First-principles data

| compound | space group | case | theory | remark | surface energy γ [J m⁻²] |
|---|---|---|---|---|---|
| HfCoGe | Pnma, orthorhombic | (0 0 1)-oriented surface, 10.7 Å thick film | vdW-DF-C09 | doubtful: it includes the strain energy of another functional's geometry | 2.96 |
| CuInSn | P4/nmm, tetragonal | (1 0 0)-oriented surface, 6.7 Å thick film | DFT-r2SCAN | - | 0.65 |
| ordered Mg0.25Cd0.25Hg0.5Te | R3m, rhombohedral | (11-20)-oriented surface, 4.6 Å thick film | DFT-HSE06 | - | 0.16 |
| Pt7Ag4 | C2/m, monoclinic | (0 0 1)-oriented surface, 20.1 Å thick film | EAM (force field) | - | 2.47 |
| YTlSSe | P63mc | (11-20) surface, 6.0 Å film | TM | doubtful: it includes the strain energy of another functional's geometry | 0.77 |
| Ti2MoAu | P4/mmm, tetragonal | (1 1 0)-oriented surface, 11.3 Å thick film | mBEEF | doubtful: it includes the strain energy of another functional's geometry | 1.95 |
| Zr8Cu | I4/mmm, tetragonal | (1 0 0)-oriented surface, 4.7 Å thick film | DFT-r2SCAN | - | 1.81 |
| CaIr2O6 | P-31m, trigonal | (11-20)-oriented surface, 7.9 Å thick film | MACE-MPA-0 (machine-learned potential) | - | 0.98 |